{"formula": "CH₂ on Cp-precovered Ru(0001) (1.9 Cp/nm²)", "case": "A = 1.59 nm²", "xc": "RPBE//rev-vdW-DF2", "remark": "the same calculation in rev-vdW-DF2 missed its lab check on clean surfaces", "formation energy (against CH4(g) and H2(g)) [eV]": 1.11}
{"formula": "Cu(CF3C(O)CC(CF3)O)(hfac) adsorbed on Al/Cu-terminated θ-CuAl2(101)", "case": "hfac: hexafluoroacetylacetonate", "xc": "optB88-vdW//rev-vdW-DF2", "remark": "the same calculation in rev-vdW-DF2 missed its lab check; the surface itself rearranges", "formation energy (against Cu(s), H2O(g), CH4(g), HF(g) and H2(g)) [eV]": 16.50}
{"formula": "AlH(CH₃)₂F* on Al/Ru-terminated RuAl(110)", "xc": "RPBE//rev-vdW-DF2", "remark": "the same calculation in rev-vdW-DF2 missed its lab check", "formation energy (against Al(s), CH4(g), HF(g) and H2(g)) [eV]": -0.66}
{"formula": "O_i near the Al₂O₃/4H-SiC(0001) interface", "case": "0.4 Å into the amorphous Al2O3 from interface 2, the C face, (000-1), of 4H-SiC against Al2O3, bonded to 3 Si at charge +2, bonded to 2 Al + 1 C at charge -2, Fermi level at the VBM of 4H-SiC, against O2 molecules", "xc": "HSE06", "remark": "one site in one model; includes a wider rearrangement of the stack; the defect moves or rebonds away from this site; not checked against measurements", "formation energy (charge -2) [eV]": 0.11}
{"formula": "a Mo vacancy near the interface of amorphous HfO2 on monolayer MoS2", "case": "3.1 Å into the monolayer MoS2 from interface 2, at a site bonded to 6 S, Fermi level at the VBM of monolayer MoS2, against bcc Mo", "xc": "HSE06+D3(BJ)", "remark": "one site in one model; not converged with the cell's size; a broken-symmetry spin state; a hybrid's energy for a metal is a doubtful reference; not checked against measurements", "formation energy (charge +4) [eV]": 4.92, "formation energy (charge +3) [eV]": 5.28, "formation energy (charge +2) [eV]": 5.90}
{"formula": "chlorine incorporated in place of oxygen in an amorphous oxide of In, Ga and Zn in the atomic ratio 10:1:1", "case": "at an O site with original bond lengths of 1.86 and 1.87 Å (Ga–O) and 1.97 Å (Zn–O), EF at the CBM, relative to ½Cl₂ and ½O₂", "xc": "HSE06", "remark": "a learned potential made the glass; not checked against measurements; one site in one model", "formation energy (charge +1) [eV]": 0.65}
{"formula": "interstitial hydrogen near the HfO₂/Ge(001) heterointerface", "case": "1.2 Å into the Ge from interface 2, the lower (001) face of Ge against HfO2, bonded to 1 O at charge +1, bonded to 1 O at charge -1, Fermi level at the VBM of Ge, against H2 molecules", "xc": "HISS", "remark": "one site in one model; includes a wider rearrangement of the stack; not checked against measurements", "formation energy (charge 0) [eV]": 0.76}
{"formula": "Cu(cyclo[CCHCHCHCH])(P(CH3)3) adsorbed on Al/Cu-terminated η2-CuAl(001) (axes b < c < a)", "xc": "rev-vdW-DF2", "remark": "this method missed its lab check", "formation energy (against Cu(s), CH4(g), PH3(g) and H2(g)) [eV]": 5.54}
{"formula": "interstitial Cl near the a-HfO₂/a-InGaZn₄O₇ interface", "case": "3.2 Å into the amorphous InGaZn4O7 from interface 2, bonded to 3 Hf + 1 In + 1 Zn at charge +3, bonded to 2 Zn at charge -1, Fermi level at the VBM of amorphous InGaZn4O7, against Cl2 molecules", "xc": "HISS", "remark": "one site in one model; not converged with the cell's size; not checked against measurements", "formation energy (charge +1) [eV]": -0.15}
{"formula": "CH₃C(CH₃)CH₃ adsorbed on the silicon-terminated (112) face of tetragonal WSi₂ already covered with 7.2 nitrogen atoms per square nanometer", "case": "A = 1.24 nm²", "xc": "optB88-vdW//rev-vdW-DF2", "remark": "the same calculation in rev-vdW-DF2 missed its lab check on clean surfaces; the surface itself rearranges", "formation energy (against CH4(g) and H2(g)) [eV]": 1.10, "change in adsorption energy from the clean surface (positive if weaker) [eV]": -0.05}
{"formula": "vacant O site near the junction of HfSiO₄ with the (001) surface of Si", "case": "2.7 Å into the amorphous HfSiO4 from interface 1, the upper (001) face of Si against HfSiO4, at a site bonded to 2 Hf + 1 Si, Fermi level at the VBM of Si, against O2 molecules", "xc": "HSE06", "remark": "one site in one model; includes a wider rearrangement of the stack; not converged with the cell's size; a lower structure may be missing; not checked against measurements", "formation energy (charge +2) [eV]": 4.82}
{"formula": "atomic C adsorbed on Rh(211) precovered with 5.6 C per nm²", "case": "1.07 nm² cell", "xc": "optB88-vdW//rev-vdW-DF2", "remark": "the same calculation in rev-vdW-DF2 missed its lab check on clean surfaces; the layer has a lower arrangement that the search missed", "formation energy (against CH4(g) and H2(g)) [eV]": 1.75, "change in adsorption energy from the clean surface (positive if weaker) [eV]": 0.68}
{"formula": "interstitial F in a non-crystalline In-Ga-Zn mixed oxide (In:Ga:Zn = 1:1:2 by moles of metal)", "case": "at a site where it rests at charge -1 as a fluoride ion, with F bonded to In at 2.14 Å, In at 2.22 Å, In at 2.36 Å, Zn at 2.42 Å, Fermi level at the conduction band minimum, against ½F2", "xc": "DD-PBE0", "remark": "a learned potential made the glass; not checked against measurements; one site in one model", "formation energy (charge -1) [eV]": -3.13}
{"formula": "CHCHCH adsorbed on the Al-terminated Ni₂Al₃(101̄1) surface", "xc": "rev-vdW-DF2", "remark": "this method missed its lab check", "formation energy (against CH4(g) and H2(g)) [eV]": 2.36}
{"formula": "AlHBr adsorbed on Al-terminated D023-ZrAl3(110)", "xc": "optB88-vdW//rev-vdW-DF2", "remark": "the same calculation in rev-vdW-DF2 missed its lab check", "formation energy (against Al(s) and HBr(g)) [eV]": -2.04}
{"formula": "interstitial H near the interface of amorphous Y2O3 on amorphous SiO2", "case": "5.6 Å into the amorphous Y2O3 from interface 2, bonded to 1 O + 1 Y at charge +1, bonded to 4 Y at charge -2, Fermi level at the VBM of amorphous Y2O3, against H2 molecules", "xc": "HISS", "remark": "one site in one model; its depth differs with its charge; not checked against measurements", "formation energy (charge -1) [eV]": 3.38, "formation energy (charge -2) [eV]": 9.45}
{"formula": "interstitial H near the interface of Al2O3 on In0.5Ga0.5As(110)", "case": "0.3 Å into the amorphous Al2O3 from interface 2, the lower (110) face of In0.5Ga0.5As against Al2O3, bonded to 1 As at charge +1, bonded to 1 Al + 1 Ga at charge -1, Fermi level at the VBM of In0.5Ga0.5As, against H2 molecules", "xc": "HSE06", "remark": "one site in one model; includes a wider rearrangement of the stack; not checked against measurements", "formation energy (charge -1) [eV]": 0.79}
{"formula": "O vacancy near the interface of Hf₀.₅Zr₀.₅O₂/SiO₂ on Si(001)", "case": "3.6 Å into the amorphous Hf0.5Zr0.5O2 from interface 2, the first interface of SiO2 with Hf0.5Zr0.5O2, at a site bonded to 1 Hf + 3 Zr, Fermi level at the VBM of Si, against O2 molecules", "xc": "r2SCAN", "remark": "one site in one model; a nearby site is lower; a lower state of another sort isn't counted; not checked against measurements", "formation energy (charge +1) [eV]": 4.97}
{"formula": "H atom adsorbed on the mixed Al/Ir-terminated IrAl(110) surface with 11.7 H/nm² preadsorbed", "case": "A = 1.02 nm²", "xc": "RPBE//rev-vdW-DF2", "remark": "the same calculation in rev-vdW-DF2 missed its lab check on clean surfaces", "formation energy (against H2(g)) [eV]": -0.38, "change in adsorption energy from the clean surface (positive if weaker) [eV]": 0.14}
{"formula": "Ni(CH3)Cl adsorbed on Al-terminated NiAl(100)", "xc": "r2SCAN+rVV10//rev-vdW-DF2", "remark": "the same calculation in rev-vdW-DF2 missed its lab check", "formation energy (against Ni(s), CH4(g), HCl(g) and H2(g)) [eV]": -2.45}
{"formula": "CH₂OH on PF₃/Ir(111) at a precoverage of 2.9 PF₃/nm²", "case": "A = 1.03 nm²", "xc": "RPBE//rev-vdW-DF2", "remark": "the same calculation in rev-vdW-DF2 missed its lab check on clean surfaces", "formation energy (against CH4(g), H2O(g) and H2(g)) [eV]": 1.62, "change in adsorption energy from the clean surface (positive if weaker) [eV]": 0.01}
{"formula": "interstitial O near the a-HfO₂/a-In₃GaZn₂O₈ interface", "case": "in a-HfO₂, 5.1 Å from interface 1, nearest neighbours 2 Hf + 1 O (q = 0) and 3 Hf (q = -2), EF at the top of the a-In₃GaZn₂O₈ valence band, vs. O₂ molecules", "xc": "HISS", "remark": "one site in one model; includes a wider rearrangement of the stack; not checked against measurements", "formation energy (charge -1) [eV]": 2.49}
{"formula": "Ge on Hf's site near the interface of amorphous HfO2 on amorphous SiO2", "case": "0.1 Å into the amorphous HfO2 from interface 2, at a site bonded to 7 O, Fermi level at the VBM of amorphous HfO2, against Ge and hcp Hf", "xc": "HSE06", "remark": "one site in one model; not converged with the cell's size; a hybrid's energy for a metal is a doubtful reference; not checked against measurements", "formation energy (charge +1) [eV]": 6.44}
{"formula": "CH₂N* on Mo₃Si(110) (Si-terminated) with 11.8 N per nm² pre-adsorbed", "case": "A = 1.35 nm²", "xc": "RPBE//rev-vdW-DF2", "remark": "the same calculation in rev-vdW-DF2 missed its lab check on clean surfaces; the surface itself rearranges; the layer rearranges into a higher form than its reference, and a lower one may exist; the layer has a lower arrangement that the search missed; may include a further rebuilding of the surface", "formation energy (against CH4(g), NH3(g) and H2(g)) [eV]": 1.46, "change in adsorption energy from the clean surface (positive if weaker) [eV]": -0.32}
{"formula": "COOH on Mo(110) with 5.3 preadsorbed I atoms per nm²", "case": "A = 1.12 nm²", "xc": "RPBE//rev-vdW-DF2", "remark": "the same calculation in rev-vdW-DF2 missed its lab check on clean surfaces", "formation energy (against H2O(g), CH4(g) and H2(g)) [eV]": 2.38, "change in adsorption energy from the clean surface (positive if weaker) [eV]": 0.84}
{"formula": "Cl on O's site in amorphous Ga-Zn oxide (Ga:Zn = 1:2)", "case": "at an O site originally bonded to Ga at 1.85 Å, Zn at 2.01 Å, Zn at 2.01 Å, Zn at 2.10 Å, Fermi level at the conduction band minimum, against ½Cl2 and ½O2", "xc": "DD-PBE0", "remark": "a learned potential made the glass; not checked against measurements; one site in one model; may include the glass's own relaxation; the ion has left its site, so it's more like an interstitial near a neutral vacancy", "formation energy (charge -1) [eV]": 1.65}
{"formula": "a Si vacancy near the interface of SiO2 on relaxed Si0.5Ge0.5(001)", "case": "4.9 Å into the Si0.5Ge0.5 from interface 2, at a site bonded to 2 Ge + 2 Si, Fermi level at the VBM of Si0.5Ge0.5, against Si", "xc": "HISS", "remark": "one site in one model; the defect moves or rebonds away from this site; its rebonding leaves an atom further out short of a bond; not checked against measurements", "formation energy (charge -2) [eV]": 4.10}
{"formula": "adsorbed SiHCl₂ on the silicon-terminated (111) surface of CoSi₂ already bearing 3.6 CO per square nanometer", "case": "A = 1.12 nm²", "xc": "optB88-vdW//rev-vdW-DF2", "remark": "the same calculation in rev-vdW-DF2 missed its lab check on clean surfaces", "formation energy (against HCl(g), SiH4(g) and H2(g)) [eV]": -2.36, "change in adsorption energy from the clean surface (positive if weaker) [eV]": 0.30}
{"formula": "W on Si's site near the interface of SiO2 on Si3N4", "case": "1.2 Å into the amorphous SiO2 from interface 2, at a site bonded to 1 N + 3 O, Fermi level at the VBM of amorphous Si3N4, against bcc W and Si", "xc": "r2SCAN", "remark": "one site in one model; includes a wider rearrangement of the stack; not converged with the cell's size; not checked against measurements", "formation energy (charge -2) [eV]": 9.79}
{"formula": "CHCHCHCHCCH/Cu(111)", "xc": "rev-vdW-DF2", "remark": "this method missed its lab check", "formation energy (against CH4(g) and H2(g)) [eV]": 8.56}
{"formula": "H interstitial in amorphous InGaZnO₄", "case": "mean over 6 sites with 1 In + 1 Ga around the site, Fermi level at the conduction band minimum, against ½H2", "xc": "HSE06", "remark": "a learned potential made the glass; not checked against measurements", "formation energy (charge -1, counting only the hydride at -1) [eV]": 1.23}
{"formula": "CH₃C(CH₃)NCCH₂ surface species on NiSi(010) with Ni and Si in the outermost layer (axis lengths b < a < c)", "xc": "optB88-vdW//rev-vdW-DF2", "remark": "the same calculation in rev-vdW-DF2 missed its lab check", "formation energy (against CH4(g), NH3(g) and H2(g)) [eV]": 3.78}